Q: What does r2SCAN+rVV10 give for Ta2MnMgSe6 in Imm2, No. 44 (remark: the magnetic order is undecided)?
A: The maximum on-site magnetic moment is 4.41 Bohr magnetons, the magnetization is 0.03 T, the abs(P(EF)) is 17 % and the energy by which FM order is favored over the best competing order is -2 meV per magnetic atom.

Task: estimate the r2SCAN+rVV10 result for ordered CdTe0.875Se0.125 in F-43m, No. 216.
Answer: cell volume per atom 33.8 Å3/atom

Q: What does r2SCAN+DMFT at 600 K with a fixed double counting give for AlNb4C2 in Cmcm, No. 63?
A: The DMFT magnetic-ion character of the band-edge states (lesser of the two edge values, 0 if there is no gap or a broad band defines it) is 0.00 %.

Q: What does r²SCAN give for Mn3Dy2Si in R-3m, No. 166?
A: The cell volume per atom is 18.8 Å3/atom.

Q: What does r²SCAN give for Rh2CoSb in I4/mmm?
A: The shear modulus is 84 GPa and the elastic modulus is 221 GPa.

Q: What does r2SCAN+rVV10 give for GeTeS4 in Pbca?
A: The formation energy per atom is -0.17 eV per atom.

Q: What does r²SCAN give for Tc9Sr7O27 in P-31m, No. 162?
A: The cell volume per atom is 12.5 Å3/atom.

Task: estimate the r²SCAN result for In4NiC2 in P-3, No. 147 (spin-unpolarized).
Answer: cell volume per atom 19.6 Å3/atom

Task: estimate the r²SCAN result for TiLiO2 in Pmc21, No. 26.
Answer: shear modulus 85 GPa and elastic modulus 210 GPa

Q: What does r2SCAN+U give for CuKCl3 in Cmcm, No. 63?
A: The magnetic moment per atom is 0.00 Bohr magnetons per atom.

Task: estimate the r2SCAN+rVV10 result for Al3FeZnCu2Te8 in P-421m, No. 113.
Answer: cell volume per atom 28.3 Å3/atom

Task: estimate the derived from r2SCAN and from diffusion Monte Carlo on cohesion (with LDA's fixed nodes) result for MgB2O4 in P21/c, No. 14.
Answer: DMC cohesive energy density 0.794 eV/Å³

Q: What does r²SCAN give for Al3NiSiN5 in P-421m, No. 113?
A: The calculated minimum direct energy gap is 0.57 eV.

Q: What does r2SCAN+U give for Mn4NiO8 in C2/m, No. 12?
A: The shear modulus is 62 GPa and the elastic modulus is 153 GPa.

Task: estimate the r2SCAN+U+rVV10 result for CoBiYO6 in P312, No. 149.
Answer: formation energy per atom -1.77 eV per atom

Q: What does r2SCAN+U give for Zn3CoO4 in P3m1?
A: The density is 5.59 g/cm3 and the energy above the convex hull of competing phases is 3 meV atom⁻¹.